Compound; Case; Method; Remark; Result
surface decomposition of CH₃NCCH₂* to CH₂CNCH₂* + H* on the Si termination of NiSi₂(111); -; RPBE//rev-vdW-DF2; not checked against measurements; reaction energy (each species adsorbed separately) 0.67 eV
conversion of adsorbed RhCl(PF₃)₂ and adsorbed AlCl₃ into adsorbed Rh(PF₃)₂ and adsorbed AlCl₄ on Al/Rh-terminated RhAl(110); -; r2SCAN+rVV10//rev-vdW-DF2; this method puts whole depositions too far uphill; reaction energy (each species adsorbed separately) -0.48 eV
amorphous TiO₂ with 4.1 OH/nm²; "reaction C4H10O3P* + H2O → BuPO3H2 + OH* at a full inhibitor layer of butylphosphonic acid (bound by BuPO3H2 + OH* → PC4H10O3* + H2O; 3.4 per nm²), 1.46 nm² supercell"; optB88-vdW//r2SCAN+rVV10; "r2SCAN+rVV10 missed its lab check on layers' densities and losses; one patch of a glass that a learned potential made"; "reaction energy (from the separated reactants to the adsorbed products) 1.12 eV; reaction energy (from the separated reactants to the separated products) 1.75 eV; desorption energy of the gaseous product 0.63 eV"
the reaction Ru(Me-amd)2(CO)2* + O* → Ru(CH3NC(CH3)NCH2)(Me-amd)(CO)2* + OH* on Ru(10-11); Me-amd: N,N'-dimethylacetamidinate; RPBE//rev-vdW-DF2; this method puts whole depositions too far uphill; reaction energy (each species adsorbed separately) 0.35 eV
otherwise adsorbate-free Si₀.₅Ge₀.₅(001) 2×1 surface, epitaxially strained to Si (−2.0%); "reaction SiH2Cl* → SiH2* + Cl* (decomposition of an adsorbed fragment; the group's Cl moves to a surface Si atom that is three or more bonds from its site, and its Si atom bonds to a surface Ge atom that is two bonds from its site) at the two atoms of one dimer (Si-SiH2Cl and Si-Cl), 2.36 nm² surface cell"; r2SCAN+rVV10; "not checked against measurements; a state with two lone dangling bonds may have a lower, spin-polarized form; one random arrangement of the alloy; the reference surface relaxed to a lower form"; reaction energy -0.22 eV
amorphous Si₃N₄, surface groups: 4.3 NH₂/nm² + 4.3 NH/nm²; "reaction [C2H3O2]* + Hf(MeCp)2Me(OMe) → Me* + [C2H3O2]Hf(MeCp)2(OMe) (Hf(MeCp)2Me(OMe) = methoxo(methyl)bis(methylcyclopentadienyl)hafnium) at a full inhibitor layer of acetic acid (bound by AcOH + NH2* → C2H3O2* + NH3; 4.3 per nm²), 1.16 nm² supercell"; ωB97M-V//r2SCAN+rVV10; "not checked against measurements; its edge-sharing tetrahedra may be unusually reactive; one patch of a glass that a learned potential made; the separated products may be too high; the slab has a lower form"; reaction energy (from the separated reactants to the separated products) -0.42 eV
amorphous HfO₂ with 6.7 OH/nm²; "reaction O-H* + Hf(NMe2)4 → O-Hf(NMe2)3* + HNMe2 (Hf(NMe2)4 = tetrakis(dimethylamido)hafnium) at a full inhibitor layer of butylamine (bound by BuNH2 + OH* → C4H10N* + H2O; 4.2 per nm²), less one molecule per cell,, 1.19 nm² supercell"; HSE06-D3(BJ)//r2SCAN+rVV10; "not checked against measurements; one patch of a glass that a learned potential made; the separated products may be too high"; reaction energy (from the separated reactants to the separated products) -1.03 eV
the reaction Al(N(CH3)2)(C2H5)2* → Al(C2H5)2* + N(CH3)2* on Al/Sc-terminated Al3Sc(111); -; rev-vdW-DF2; this method puts whole depositions too far uphill; reaction energy (each species adsorbed separately) 0.21 eV
CoCl₂* + H* → CoCl* + HCl* step on the (110) surface of CoAl with mixed Al/Co termination; -; rev-vdW-DF2; "this method puts whole depositions too far uphill; the program warned about an electronic state"; reaction energy (each species adsorbed separately) 1.48 eV
CH₃CH* dissociation into CH₃* and CH* on the N/Ti-terminated TiN(100) surface; -; optB88-vdW//rev-vdW-DF2; not checked against measurements; reaction energy (each species adsorbed separately) 0.56 eV
surface reaction between Zn(C₂H₅)* and RhF₆* giving Zn(C₂H₅)F* and RhF₅* on rhodium (111); -; optB88-vdW//rev-vdW-DF2; this method puts whole depositions too far uphill; reaction energy (each species adsorbed separately) -1.34 eV
Cu2O(100) with 5.6 bridging OH per nm² (a model of copper's native oxide); "reaction O-[C4H12NSi]* + Hf(NMe2)4 → O-Hf(NMe2)3* + [C4H12NSi]NMe2 (Hf(NMe2)4 = tetrakis(dimethylamido)hafnium) at a full inhibitor layer of bis(dimethylamino)dimethylsilane (bound by SiMe2(NMe2)2 + H* → SiC4H12N* + C2H7N; 1.4 per nm²), 1.43 nm² cell"; rev-vdW-DF2//r2SCAN+rVV10; "not checked against measurements; other bonds change too"; "reaction energy (from the separated reactants to the adsorbed products) 0.23 eV; reaction energy (from the separated reactants to the separated products) -0.41 eV"